[r²SCAN, against HSE06's band edges] Ga2SiSe (space group #122), B_i: defect's donor level, below the conduction-band bottom = 0.66 eV, defect's acceptor level, above the valence-band top = 1.19 eV, defect's deepest level, from the nearer band edge = 0.66 eV
[r²SCAN, against HSE06's band edges] Ca2AgTaO6 (space group P21/m), Zr on Ta's site: defect's donor level, below the conduction-band bottom = 0.91 eV, defect's acceptor level, above the valence-band top = 1.00 eV, defect's deepest level, from the nearer band edge = 0.76 eV